Simulation summary

According to r2SCAN+rVV10, MgInBi2 in P4/mmm has a magnitude of e²qQ/h at the In site of 5.26 MHz, a highest ν_NQR(In) of 0.877 MHz, an electric field gradient Vzz at Bi of -31.6 ×10²¹ V/m², a ηQ(Bi) of 0.00, a magnitude of e²qQ/h at the Bi site of 323 MHz and a highest ν_NQR(Bi) of 53.8 MHz.

At the r2SCAN+rVV10 level, Se2O2F2 in C2 shows a Bader volume averaged over Se sites of 17.1 Å^3, a Bader volume averaged over O sites of 14.5 Å^3 and a Bader volume averaged over F sites of 15.2 Å^3.

According to DFT-r2SCAN, KLi2TlF6 in R3 has an effective mass of electrons of 0.82 mₑ.

According to r2SCAN+rVV10, Rb3Bi2PuTe6 in C2/m has a largest sphere-integrated spin magnetic moment of 4.98 μ_B.

At the DFT-r2SCAN level, Tb3ONSe2 in C2/m shows a hole effective mass at 16° from the a axis of 0.86 mₑ, a m*h,b of 0.93 mₑ and a m* of holes at 16° from the normal to (001) of 3.1 mₑ.

At the r2SCAN shifted to the HSE06 gap with spin–orbit coupling level, LaBi2O4At in P4/mmm shows a refractive index in the long-wavelength limit of 2.94, a clamped-ion dielectric permittivity ε(∞) of 8.64, a 589 nm refractive index of 2.74, a Δn(λ → ∞) of 0.520, a birefringence (λ = 589 nm) of 0.035 and a direct optical absorption onset E_onset at 1 μm⁻¹ of 0.62 eV.

At the DFT-r2SCAN level, Co5Ni3 in Cmmm shows a cell volume per atom of 11 Å³ per atom.

According to DFT-HSE06, Cs2GeTe3O12 in R-3m has a computed band gap of 2.4 eV.